First-principles data

compound	symmetry	case	theory	result
intermetallic PdGa	No. 62	-	DFT (PBEsol)	reflectance R at λ = 589 nm 52.62 %; n at 589 nm 2.181; extinction coefficient k at 589 nm 2.880; n at 193 nm 1.563; extinction coefficient k at 193 nm 2.094
A15 Mo3Si	-	-3% biaxial strain in the (001) plane	DFT (PBEsol)	reflectance R at λ = 589 nm 55.88 %; n at 589 nm 4.097; extinction coefficient k at 589 nm 3.341; n at 193 nm 1.798; extinction coefficient k at 193 nm 2.597
intermetallic Cu2NiAl3	No. 123	-	r2SCAN meta-GGA	reflectance R at λ = 589 nm 65.33 %; extinction coefficient k at 589 nm 4.281; extinction coefficient k at 193 nm 2.206
CaAuBi	P63mc	-	LAK	reflectance R at λ = 589 nm 53.63 %; n at 589 nm 4.179; extinction coefficient k at 589 nm 3.038; n at 193 nm 1.020; extinction coefficient k at 193 nm 2.020
zirconium ruthenium silicide ZrRuSi	No. 189	+2.4% shear strain between [1-100] and [0001]	r2SCAN meta-GGA	reflectance R at λ = 589 nm 53.98 %; n at 589 nm 4.277; extinction coefficient k at 589 nm 3.054; n at 193 nm 1.771; extinction coefficient k at 193 nm 1.801
Cu6Pd2BiSb	P-6m2	on the lattice of Cu6In2BiSb	r2SCAN meta-GGA	reflectance R at λ = 589 nm 62.37 %; n at 589 nm 2.635; extinction coefficient k at 589 nm 3.847; n at 193 nm 1.129; extinction coefficient k at 193 nm 1.796
Ag3GeS4	No. 31	+1% uniaxial strain along [001]	DFT (PBEsol)	reflectance R at λ = 589 nm 19.32 %; n at 589 nm 2.517; extinction coefficient k at 589 nm 0.330; n at 193 nm 2.211; extinction coefficient k at 193 nm 1.579
intermetallic WAu3	No. 194	-	r2SCAN meta-GGA	reflectance R at λ = 589 nm 52.09 %; n at 589 nm 2.934; extinction coefficient k at 589 nm 3.003; n at 193 nm 1.355; extinction coefficient k at 193 nm 2.412